Computed values

According to DD-r²SCAN, Se replacing O in beta-gallium(III) oxide (O site in a shell of 3 Ga, mean radius 1.91 Å, charge states +2 and +1 with net moments of 0 μB and 1 μB respectively) (remark: one charge is never the lowest (negative U)) has a mass-weighted displacement ΔQ between the charge states (+2/+1) of 5.55 amu^½ Å and a largest displacement of an atom between the charge states (+2/+1) of 0.71 Å.
At the HSE06 (partly with r²SCAN force constants) + T-matrix and Boltzmann transport level, W on Si's site in 3C-SiC (F-43m) (charge +1, 1 unpaired electron, no free-carrier scattering) (remark: the same calculation in r2SCAN missed its lab check on dopants that give free carriers; the defect's scattering is probably a little low; leaves out scattering by the defect's spin or reorientation; from a small supercell, whose images affect the defect strongly; the force constants are rough) shows a lattice thermal conductivity at 300 K (1e17 defects/cm³) of 534 W/(m K), a lattice thermal conductivity at 300 K (1e18 defects/cm³) of 491 W/(m K), a lattice thermal conductivity at 300 K (1e19 defects/cm³) of 356 W/(m K) and a lattice thermal conductivity at 300 K (1e20 defects/cm³) of 155 W/(m K).
According to HSE06, interstitial oxygen near the interfaces of SiO$_{2}$ with the two polar faces of GaN (0.1 Å into GaN, measured from its Ga-face (0001) junction with SiO$_{2}$ (interface 1), Si coordination 2 at defect charge 0, Ga coordination 2 at defect charge -2) (remark: one site in one model) has a net spin moment (charge state -2) of 0.00 μB, a length of the O atom's shortest bond, to Ga (charge state -2) of 1.858 Å and an intrinsic atomic orbital (IAO) charge of the O atom (charge state -2) of -0.80 e.
According to r²SCAN ΔSCF, an O atom (neighbours Ga at 1.86 Å (which has 4 O), Ga at 1.89 Å (3 O), Ga at 2.15 Å (5 O); 3.18 Å from the defect) at an O vacancy holding one H (charge -1; as H on metal; the missing O was bonded to 3 Ga and 1 Zn; nearest metals Ga at 1.6 Å, Ga at 1.7 Å, Ga at 2.3 Å, Zn at 2.6 Å and Ga at 3.4 Å) in amorphous Ga-Zn oxide (Ga:Zn = 5:1) (remark: not checked against measurements; a learned potential made the glass; metals trap two of the electrons; without the cell's charged background, about 0.2 eV higher per unit of positive charge) has a core-level O 1s binding-energy shift (relative to its element's mean in the defect-free film) of -0.89 eV.
According to HSE06 ΔSCF on r²SCAN+rVV10 geometries, a surface Hf atom (bonded to 6 O, and to N of the adsorbate; 1.8 Å below the adsorbate-free surface's top heavy atom) beside the adsorbed product of the step O-Zr(C5H5)(NMe2)2* + H2O → O-Zr(C5H5)(NMe2)(OH)* + HNMe2 (earlier: ZrCp(NMe2)3 binds at O-H and loses NMe2 as HNMe2) on hydroxylated (-111) surface of monoclinic HfO$_{2}$ with 2.3 terminal and 2.3 bridging OH groups per nm² (adsorbate coverage of 0.76 per nm²) (remark: its lab check passed, but had no case like this; its calibration, in a metal, may not carry over; the product may have lower forms; less sure for a transition metal in a compound) has a core-level Hf 4f7/2 binding energy (from the vacuum level of the adsorbate-free surface, calibrated to one measured line) of 21.34 eV.
At the r²SCAN+rVV10 level, a metal-ferroelectric-metal stack of (001)-oriented P4mm KNbO$_{3}$ and Ag(001) electrodes at zero bias (17 cation planes thick, ending in NbO2, fcc Ag strained to fit the film, started as one domain) (remark: not checked against measurements) shows a lower principal strain of the electrode to fit the film (positive if tensile) of -2.8 % and a higher principal strain of the electrode to fit the film (positive if tensile) of -2.8 %.
According to r2SCAN, a free-standing (0001) slab, 1.08 nm thick, of osmium (P6$_{3}$/mmc, hexagonal) (5 atomic planes, ordered array of 7.7 H adatoms per nm² on the upper surface) has a relaxed interlayer spacing (layers 1 and 2 from the top) of 2.099 Å, a relaxed interlayer spacing (layers 2 and 3 from the top) of 2.169 Å and a relaxed interlayer spacing (layers 3 and 4 from the top) of 2.185 Å.
According to r2SCAN, an added gallium atom in amorphous SiOₓ at x = 1.75 (net charge 0, mean of per-cell minimum-energy sites) (remark: this method missed its lab check; the glass is a bond-switching model) has a distance from Ga to its nearest atom of 2.38 Å.
At the rev-vdW-DF2//r²SCAN+rVV10 level, the reaction N-H* + VCl4 → N-VCl3* + HCl (first ligand exchange) on β-Si3N4(0001) with 6.0 NH2 and 6.0 NH per nm² (1.50 nm² cell) (remark: r2SCAN+rVV10 missed its lab check on barriers; a lower path may exist; other bonds change too) shows a reverse barrier (from the adsorbed products) of 1.12 eV.
According to PBEsol, the band of the O-H stretch of hydrogen-bonded OH bonded to Si (one mode per cell) at the reacting site after the step Hf-O-H* + SiMe3(NMe2) → Hf-O-SiMe3* + HNMe2 (earlier: HfCl4 binds at O-H and loses Cl as HCl, then H2O replaces the grafted group's Cl with OH, releasing HCl (three times)) on alpha-cristobalite SiO$_{2}$ (101) surface carrying 4.9 × 10¹⁴ single silanols/cm² (1.6 nm² supercell) (remark: another conformer than in r2SCAN+rVV10; the product may have lower forms) has a mean length of the stretching bonds of 1.007 Å.
At the ωB97M-V/SMD//B3LYP-D4 level, the aqueous cleavage of the Ge-O bond of Ge(OH)3-OSiH3 (a cluster model of SiGe's oxide) by HF (4 further explicit waters, etchant at 1 mol/L, associative path) (remark: this method missed its lab check) shows an electronic energy of the reactant complex relative to the separated reactants of -46.3 kJ/mol, an electronic energy of the first transition state relative to the separated reactants (Ge-F forms) of -31.5 kJ/mol, an electronic energy of the first intermediate relative to the separated reactants (adduct) of -62.8 kJ/mol, an electronic energy of the second transition state relative to the separated reactants (H transfer) of -46.1 kJ/mol, an electronic energy of the second intermediate relative to the separated reactants (adduct) of -53.0 kJ/mol and an electronic energy of the third transition state relative to the separated reactants (Ge-O breaks) of -42.2 kJ/mol.
At the HSE06 level, amorphous indium tungsten zinc oxide (In:W:Zn = 3:1:2 in atomic ratio) with interstitial hydrogen (mean over 7 sites with 1 In + 1 Zn around the site, Fermi level at the conduction band minimum, against ½H2) (remark: a learned potential made the glass; not checked against measurements; single trapped electrons weren't searched, and may be lower in hybrids) shows a formation energy (charge -1, counting only the hydride at -1) of 0.21 eV.